## Mg3PtAl3Ge2 (P-62m)
r²SCAN results
hyperbolic bandwidth: 0.00 eV
C* (CIE L*C*h): 6
CIELAB lightness: 81
a*: -2
b* color value (+ yellow, − blue): 5
smallest principal plasma frequency ħω_p: 3.76 eV

## CoCu3Al6 (P3m1)
r2SCAN, for the best-conducting or the mean polarisation results
remark: above a zero of ε1 at 1.38 eV that is too damped to count
energy of the lowest-lying plasmon mode for the most conducting or the mean polarization: 16.66 eV

## KLiSO4 (Pna2_1)
r²SCAN results
maximum phonon frequency ω_max at the Gamma point (no NAC): 1195 cm⁻¹
phonon frequency ω of the strongest Raman-active mode with 700 < ω < 1400 cm⁻¹: 1001 cm⁻¹
differential Raman cross-section per unit volume of the most intense peak between 700 and 1400 cm⁻¹: 53.4 10⁻⁹ per cm and steradian
Raman area ratio A_peak/A_total (strongest peak within 700–1400 cm⁻¹ over full spectrum): 54 %
Raman efficiency summed over all non-longitudinal modes between 700 and 1400 cm⁻¹: 64.5 10⁻⁹ per cm and steradian

## NaZnSb (P4/nmm), (001)-oriented surface
r²SCAN results
workfunction: 2.79 eV

## Sr3Lu4O9 (R32)
r²SCAN results
computed bandgap: 3.52 eV

## Mo2SbAs3O12 (Pm)
r²SCAN results
net magnetization: 0.00 μ_B/atom

## Pr2C2H (P2_1/m)
r²SCAN results
formation energy: -0.42 eV per atom

## B3 BeSe
r2SCAN+rVV10 results
volume: 17.1 Å³ per atom

## YIr2P (I4_1/amd)
r2SCAN, with independent particles results
optical constant k of the film at 365 nm: 2.37
refractive index n of the film at 365 nm: 2.54

## MgHfO3 (R3c)
r²SCAN results
static dielectric constant ε_0: 16.2

## CaLaCoNbO6 (Pc)
r2SCAN+U results
net magnetization: 0.00 μ_B/atom

## Pb2Ti3O8 (Cmc2_1)
HSE results
computed bandgap: 3.70 eV